{"compound": "LiNb3O8", "space_group": "P21/c", "system": "electrons", "method": "HSE06 + SOC", "maximum PF/τ at 600 K [×10¹⁰ W/(m K² s)]": 9.9, "maximum PF/τ at 900 K [×10¹⁰ W/(m K² s)]": 11}
{"compound": "Al₂GeO₄F₂", "space_group": "No. 62", "system": "silicon-on-aluminum substitution, in the growth limit that most favours this defect", "method": "r²SCAN with HSE06 band edges", "formation energy (E_F = E_g/2) [eV]": 0.78}
{"compound": "BaZn₃Sn₄O₁₂", "space_group": "No. 204", "system": "aluminum-on-zinc substitution, in the growth limit that most favours this defect", "method": "r²SCAN with HSE06 band edges", "remark": "further charges may be stable", "formation energy (E_F = E_g/2) [eV]": -0.13}
{"compound": "PrOs₂Si₂", "space_group": "No. 139", "method": "r2SCAN meta-GGA", "EFG V_zz (Os) [×10²¹ V/m²]": 18.9, "η_Q(Os)": 0.00, "Os quadrupolar coupling magnitude [MHz]": 393, "frequency of the uppermost Os NQR line [MHz]": 197}
{"compound": "Rb₆AgCl₈", "space_group": "No. 148", "method": "HSE06 hybrid DFT", "calculated E_g [eV]": 0.89}
{"compound": "EuPaIr₂", "space_group": "No. 59", "system": "193Ir Mössbauer spectrum", "method": "r2SCAN meta-GGA", "Mössbauer quadrupole splitting of iridium [mm/s]": -6.26, "EFG V_zz (Ir) [×10²¹ V/m²]": -40.6, "η_Q(Ir)": 0.08}
{"compound": "La₆RuIr₂Br₃", "space_group": "No. 12", "system": "193Ir Mössbauer spectrum", "method": "r²SCAN+rVV10", "Mössbauer quadrupole splitting of iridium [mm/s]": -3.12, "EFG V_zz (Ir) [×10²¹ V/m²]": -20.2, "η_Q(Ir)": 0.15}
{"compound": "CsRb3Au6S5", "space_group": "P31m", "method": "r²SCAN+rVV10", "EFG V_zz (Au) [×10²¹ V/m²]": -51.5, "η_Q(Au)": 0.08, "Au quadrupolar coupling magnitude [MHz]": 682, "frequency of the uppermost Au NQR line [MHz]": 341}